First-principles data

1. ZnF<sub>2</sub>(110) facet, ligand transfer F* + GeCl4 → Cl* + GeFCl3, which hands Cl to a top Zn atom (originally bonded to 5 F), lateral cell area of 1.65 nm²: RPBE//r2SCAN+rVV10 (remark: not checked against measurements) adsorption energy before reaction (negative if bound) 0.36 eV, reaction energy (from the separated reactants to the separated products) 0.14 eV, reaction energy (from the separated reactants to the adsorbed products, before desorption) 0.76 eV, desorption energy of the gaseous product -0.62 eV, reaction energy (from the separated reactants to the separated products, in the surface's lowest form found) 0.01 eV
2. OH-terminated amorphous SiO<sub>2</sub> (4.1 OH nm⁻²), etch step (*O)2SiF2 + H(g) → (*O)SiHF2 + *O• (H• breaking the Si-O back bond, from the Si side; once the site has reacted with 1 HF), starting coordination of one Si at the site: 2 F at 1.57, 1.58 Å + 2 O at 1.60, 1.61 Å, scissile bond 1.61 Å, A<sub>cell</sub> = 1.45 nm²: RPBE//r2SCAN+rVV10 (remark: not checked against measurements; one patch of a glass that a learned potential made; one site of one small amorphous model; the surface is metastable, as it has a lower form) adsorption energy before reaction (negative if bound) 0.11 eV, reaction energy (from the separated reactants to the product, at the best site found) 1.37 eV
3. clean GaP(110) surface, etch step HBr(g) → Br (on 1 Ga) + H (on 1 P) (HBr splitting its H-Br bond, starting over Ga and P), lateral cell area of 1.25 nm²: rev-vdW-DF2//r2SCAN+rVV10 (remark: not checked against measurements) adsorption energy before reaction (negative if bound) -0.36 eV, reaction energy (from the separated reactants to the product) -1.39 eV, energy of the same dissociation (from the separated reactants to its lowest product found, which may be bonded otherwise than in the equation) -1.55 eV
4. amorphous Si2N2O with 1.7 NH2, 3.4 OH and 3.4 NH per nm², etch step (*N)(*O)2SiF + H2O(g) → (*N)(*O)SiF(OH) + *OH (H2O breaking the Si-O back bond), at the Si that starts bonded to F at 1.59, O at 1.62, O at 1.62 and N at 1.70 Å, whose 1.62 Å bond breaks, 1.18 nm² cell: HSE06-D3(BJ)//r2SCAN+rVV10 (remark: not checked against measurements; one patch of a glass that a learned potential made; one site of one small amorphous model; the surface is metastable, as it has a lower form) adsorption energy before reaction (negative if bound) -0.81 eV
5. 3C-SiC(001)-2×1 with H on all other surface sites, reaction H(g) + NH2* → NH* + H2(g) (abstraction by a radical) at a surface Si atom, H adsorbed on a neighbouring Si atom, 1.52 nm² slab cell: HSE06-D3(BJ)//r2SCAN+rVV10 (remark: not checked against measurements; an electron probably moves on adsorption; the surface has already gained unpaired spins) adsorption energy before reaction (negative if bound) -0.72 eV
6. otherwise uncovered (11-20) surface of InN, reaction NH3(g) + CH3* → NH2* + CH4(g) (exchange with a surface group; the molecule's H atom bonds to the surface group's C atom, and the rest of the molecule stays on the surface) at a surface In atom, H adsorbed on a neighbouring N atom, 1.40 nm² slab cell: RPBE//r2SCAN+rVV10 (remark: not checked against measurements) adsorption energy before reaction (negative if bound) -0.86 eV, reaction energy (from the separated reactants to the separated products) 0.01 eV, reaction energy (from the separated reactants to the adsorbed products, before desorption) 0.14 eV, desorption energy of the gaseous product -0.13 eV
7. hydroxylated rutile SnO<sub>2</sub>(110) at terminal and bridging OH coverages of 4.7 and 4.7 per nm², reaction O-H* + Sn(OtBu)4 → O-Sn(OtBu)3* + tBuOH (first ligand exchange), 1.29 nm² slab cell: r2SCAN+rVV10 (remark: not checked against measurements; crowded by its periodic images; sensitive to the slab's thickness) adsorption energy before reaction (negative if bound) -1.21 eV
8. fluorine-passivated β-Ga<sub>2</sub>O<sub>3</sub>(010) with 11.6 fluorine atoms per nm², ligand transfer F* + Ga(NMe2)3 → NMe2* + GaF(NMe2)2, which hands NMe2 to a top Ga atom (originally bonded to 3 F and 2 O), lateral cell area of 1.37 nm²: RPBE//r2SCAN+rVV10 (remark: not checked against measurements; the surface is metastable, as it has a lower form) adsorption energy before reaction (negative if bound) -1.18 eV, reaction energy (from the separated reactants to the separated products) -0.89 eV, reaction energy (from the separated reactants to the adsorbed products, before desorption) -1.06 eV, desorption energy of the gaseous product 0.17 eV
9. clean GaAs(001)-c(4×4)β, reaction AsH2C(CH3)3(g) → AsHC(CH3)3* + H* (dissociative adsorption) at the two atoms of one dimer (bare As and bare As), the dimer is the middle one of its block, 1.28 nm² cell: r2SCAN+rVV10 (remark: not checked against measurements) adsorption energy before reaction (negative if bound) -0.49 eV, reaction energy (from the separated reactants to the product, at the best site found) -0.70 eV
10. clean InP(110) surface, reaction H2S(g) → SH* + H* (dissociative adsorption; SH goes to the In atom and H to the P atom) at two top atoms that face each other across a trough (bare In and bare P), periodic cell with a 1.47 nm² cross section: RPBE//r2SCAN+rVV10 (remark: not checked against measurements) adsorption energy before reaction (negative if bound) -0.32 eV, reaction energy (from the separated reactants to the product) -0.38 eV
11. bare wurtzite ZnO(10-10), reaction Ta(NMe2)5 → Ta(NMe2)4* + NMe2* (dissociative adsorption), 1.34 nm² cell: HSE06-D3(BJ)//r2SCAN+rVV10 (remark: not checked against measurements) adsorption energy before reaction (negative if bound) -2.40 eV, reaction energy (from the separated reactants to the product) -3.01 eV
12. clean InAs(111)B-(2×2) surface, reaction SiH4(g) → SiH3* + H* (dissociative adsorption) at two atoms of one trimer (bare As and bare As), 1.92 nm² slab cell: HSE06-D3(BJ)//r2SCAN+rVV10 (remark: not checked against measurements) adsorption energy before reaction (negative if bound) -0.43 eV